Calculated properties

Q: What does r²SCAN give for orthorhombic SrNb6O16 (strontium niobium oxide) (Amm2)?
A: The electron density of states mass is 1.1 m_e, the effective density of conduction states at 300 K is 2.9e+19 per cm³, the distance to the next conduction band is 0.12 eV, the hole mass is 2.9 m_e, the hole density of states mass is 4.8 m_e and the effective density of valence states at 300 K is 2.7e+20 per cm³.

Task: estimate the r²SCAN result for cubic Pb2ScTaO6 (Fm-3m).
Answer: distance to the next valence band 0.02 eV

Q: What does r²SCAN give for Nb3Ge2 (P4/mbm) (remark: metallic, and in good metals electrons carry most of the heat)?
A: The electronic thermal conductivity by Wiedemann Franz at 300 K is 11 W/(m K), the bulk over shear modulus is 1.93, the longitudinal sound speed is 6.14 km/s, the transverse sound speed is 3.40 km/s, the mean sound speed is 3.79 km/s, the Debye temperature is 441 K and the minimum lattice thermal conductivity is 1.1 W/(m K).

Task: estimate the r2SCAN+rVV10 result for triclinic PdTi2S6 (palladium titanium sulfide) (P-1).
Answer: electron effective mass 0.55 electron masses

Task: estimate the r2SCAN+U shifted to the HSE06 gap result for TlCaCeBr6 (P-31c).
Answer: onset of direct absorption at 1 per μm 5.77 eV, calculated onset above band gap 1.25 eV, onset of direct absorption at 10 per μm 7.00 eV, direct absorption at 589 nm 0.00 per μm and efficiency of an ideal solar cell 0.5 μm thick by direct absorption 0.0 %

Q: What does r²SCAN give for hexagonal CuTi4N2S (P-6m2)?
A: The reflectance (450 nm) is 51 %, the reflectance (550 nm) is 54 %, the reflectance (633 nm) is 54 % and the reflectance (650 nm) is 54 %.

Task: estimate the r2SCAN+rVV10 shifted to the HSE06 gap result for monoclinic Cs2(SH)I (P21/m).
Answer: refractive index at long wavelengths 1.82, electronic permittivity 3.30, refractive index at 589 nm 1.86, birefringence at long wavelengths 0.035, birefringence at 589 nm 0.036 and Abbe number 29

Q: What does r²SCAN give for monoclinic Fe2SbS3 (Pm)?
A: The formation energy is -0.3 eV per atom.